DD-r²SCAN run on wurtzite AlN [P6₃mc], Hf_Al–Hᵢ, lowest formation energy configuration for each q (remark: not checked against measurements) finished: relaxation volume of the defect with charge -1, electron chemical potential at the VBM = 13.2 Å^3, relaxation volume at charge -1, Fermi level at the bottom of the conduction band = 6.2 Å^3, rate of change of the formation energy with equibiaxial tensile strain in (001), charge -1, Fermi level at the top of the valence band = -327 meV/%, strain derivative of the defect formation energy for uniaxial stress along [100] (tensile strain positive), charge state -1, E_F at the VBM, minimum over defect orientations = -126 meV/%, max. dE_f/dε over orientations (uniaxial stress ∥ [100], tensile ε > 0, q = -1, E_F = E_VBM) = -110 meV/%
HSE06 (partly with r²SCAN force constants) + T-matrix and Boltzmann transport run on wurtzite ZnO [P63mc], N on O's site, neutral, 1 unpaired electron, averaged over directions (remark: the same calculation in r2SCAN missed its lab check; leaves out scattering by the defect's spin or reorientation; the change in the bonds probably reaches beyond the atoms calculated) finished: defect concentration at which κ_latt(300 K) is 10% below its defect-free value = 1.9e+19 cm⁻³, defect concentration at which κ_latt(300 K) is 50% below its defect-free value = 2.7e+20 cm⁻³
LDA run on (Zn, Si) co-doped layered hexagonal GaN with 8.33% Zn and 8.33% Si on the cation sites, layers held flat, in-plane cell vectors of the wurtzite phase's (0001) plane scaled by 0% biaxial strain, one special quasi-random Ga₄₀Zn₄Si₄N₄₈ cell (remark: the same calculation in HSE06 missed its lab check) finished: calculated band gap E_g (counting any defect levels) = 1.87 eV
r²SCAN ΔSCF on r²SCAN+rVV10 geometries run on uncovered (110) face of molybdenum, F atom (bonded to C, and to Mo of the surface) of intact adsorbed CH3F, at a coverage of 0.89/nm² (remark: not checked against measurements) finished: ΔBE(F 1s) vs. F bonded to C in CH₃F(g) (adsorbate-free surface work function Φ added) = -1.32 eV, F 1s BE shift, initial-state part (adsorbate-free surface WF added, reference: F bonded to C in gas-phase CH₃F) = 2.04 eV, F 1s BE shift due to final-state effects, referenced to F bound to C in CH₃F vapor (WF of the adsorbate-free surface added to the BE) = -3.36 eV
HSE06 ΔSCF on r²SCAN geometries run on amorphous Ga-Zn oxide (Ga:Zn = 2:1), Ga atom (neighbours O at 1.83, 1.84 and 1.91 Å; H at 1.64 Å; nearest metal Zn at 3.16 Å; 1.64 Å from the defect) at interstitial H (charge -1; as H on metal; nearest metals Ga at 1.6 Å, Zn at 1.8 Å, Zn at 3.0 Å, Ga at 3.4 Å and Ga at 3.4 Å) (remark: not checked against measurements; a learned potential made the glass; usually not the lowest form at this charge; without the cell's charged background, about 0.2 eV higher per unit of positive charge) finished: Ga 2p BE shift vs. mean Ga BE of the defect-free film = -0.45 eV
r²SCAN+rVV10 run on a free-standing (111) film of 5 cation layers cut from polar orthorhombic (Pca21) ZrO2, polar axis c, with 2 × (O replaced by NH) on each face per 46 Å² cell (remark: not checked against measurements) finished: relaxation of the metal-layer spacing d_2,3 compared with the bulk crystal (first layer on the positive side of the polarization) = 0.4 %, relaxation of the metal-layer spacing d_3,4 compared with the bulk crystal (first layer on the positive side of the polarization) = -0.6 %, relaxation of the metal-layer spacing d_4,5 compared with the bulk crystal (first layer on the positive side of the polarization) = -0.2 %
optB86b-vdW on r²SCAN geometries run on TiSi2 [Cmcm], Ge migration by the vacancy mechanism, on Si's site, paired with a vacancy of Si, axes a < c < b (remark: not checked against measurements; activation energies built on it missed their lab check) finished: migration barrier within the (010) plane = 0.86 eV, upper limit on the migration energy for diffusion in all three dimensions = 1.92 eV, energy of the highest solute–vacancy exchange transition state above the lowest-energy solute–vacancy pair = 0.65 eV
RPBE//rev-vdW-DF2 run on the reaction HfI4* + SiI3* → HfI3* + SiI4* on Si-terminated HfSi(210) (axes b < c < a) (remark: an adsorbate has partly split; close to its periodic image, so may depend on the cell's size; the barrier may be too low, as DFT didn't follow the whole path; a much lower path may exist) finished: activation energy relative to the separately adsorbed reactants = 1.21 eV
PBEsol run on single Ni adatom at a close-packed step on the Nb(110) surface (remark: the same calculation in r2SCAN+rVV10 missed its lab check on metal adatoms) finished: step-foot adsorption energy, E_ads = E(slab+atom) − E(slab) − E(atom) = -5.732 eV
ωB97M-V/SMD//B3LYP-D4 run on aqueous cleavage of the Si-Si bond of Si(OH)3-SiH2CH3 (a cluster model of carbon-doped silicon) by F⁻, plus 3 explicit H2O, etchant conc. 1 M, proceeding associatively (remark: this method missed its lab check; in ωB97M-V/SMD it lies below a neighboring minimum, so is no barrier from that side) finished: free energy of the H-transfer transition state TS3 relative to the isolated reactants at 25 °C = 46.3 kJ mol⁻¹
DD-RSH-CAM run on HfZrO4 [P21], Bi on Hf's site, an ordered alloy finished: Bi–O nearest-neighbour bond length for charge +1 = 2.03 Å, magnitude of the Bi displacement from its lattice site for defect charge +1 = 0.05 Å, Bi–O nearest-neighbour bond length for charge -1 = 2.18 Å, magnitude of the Bi displacement from its lattice site for defect charge -1 = 0.10 Å
r²SCAN run on a-InGaZnO (In:Ga:Zn = 1:2:1), O atom (bonded to 2 Ga and 1 Zn; 3.48 Å from the defect) at an O vacancy (charge +2; the missing O was bonded to 1 In, 1 Ga and 1 Zn; nearest metals Zn at 2.4 Å, Ga at 2.8 Å, In at 2.9 Å, Ga at 3.1 Å and Ga at 3.2 Å) (remark: such values missed their lab check; a learned potential made the glass) finished: ¹⁷O quadrupole coupling constant (C_Q) = 4.43 MHz, asymmetry η_Q of the quadrupole coupling tensor = 0.32
r²SCAN+rVV10 run on bare Ag(111) facet, reaction WCl5 → WCl4* + Cl* (dissociative adsorption), surface cell area 1.15 nm² (remark: this method missed its lab check on barriers) finished: surface reaction barrier from the adsorbed reactant, E_act = 0.39 eV, ΔE_TS with reactants at infinite separation as reference = -1.67 eV, ΔE‡_rev = 0.16 eV, overall energy barrier (largest rise from any state to a later one) = 0.39 eV
LDA on r²SCAN+rVV10 geometries run on unsupported (101) slab of rutile GeO₂ (space group P42/mnm) containing 6 cation layers, 2×1 supercell of 46 Å², on each face 1 O sites each replaced by 2 F (remark: not checked against measurements) finished: surface energy per unit area (mean of both faces, relative to the crystal and free HF and H2O at 0 K) = 1.30 J/m2, formation energy relative to bulk rutile (P42/mnm) phase and gas-phase HF and H₂O at 0 K = 314.3 meV per cation, E_sub per substitution of 2 F for one O on the pristine slab, using HF and producing H₂O (negative when energetically favoured) = -1.850 eV, magnitude of the vacuum-level step across the film = 0.00 eV
r²SCAN+rVV10 run on one Ar atom on free-standing graphene with a divacancy, in its physisorption well finished: distance d from the membrane midplane = 3.14 Å, in-plane offset d_∥ relative to the defect center = 0.03 Å, partial charge on Ar (Bader) = -0.01 e, shortest guest–sheet Ar–C distance = 3.59 Å, maximum displacement magnitude u_max among sheet atoms = 0.01 Å, magnetic moment from the integrated net spin density = 0.00 μB
RPBE//rev-vdW-DF2 run on cyclo[C(CHCH)CHCHCHCH] on NiSi(010), terminated by both Ni and Si, axes b < a < c (remark: the same calculation in rev-vdW-DF2 missed its lab check) finished: formation energy relative to CH₄(g) and H₂(g) = 9.02 eV